Calculated properties

LaSnAlTiO6 (F-43m, #216) by MACE-MPA-0 (machine-learned potential) → E_form -2.9 eV per atom
TiMo3C4 (C2/m, #12), +1% biaxial strain in the (001) plane by GGA-PBEsol → maximum distance from Mo to its first-shell neighbors 2.206 Å, out-of-plane strain ε_⊥ for the (001) orientation -0.558 %